Simulation summary

crystal	space group	case	method	r2SCAN energy change on adsorption of H2O without dissociation [eV]
tetragonal W2Ta3Sb2 (001) surface	I4/mmm	-	r2SCAN	-0.12
FeNi7N	Pmma	(001) surface	r2SCAN	-0.18
trigonal Hf6C2N5 (0001) surface	P-3m1	-	r2SCAN	-0.32
Zr4C3N	R-3m	(01-18) surface	r2SCAN	-0.75
tetragonal Pt3Si (001) surface	P4/nmm	-	r2SCAN	-0.41
TiW2Au	P4/nmm	(001) surface	r2SCAN	-0.32
triclinic Pt8Pd4NiSc (12-1) surface	P-1	-	r2SCAN	-1.05
triclinic Bi4SrNa3OSe7 (010) surface	P1	-	r2SCAN	-0.54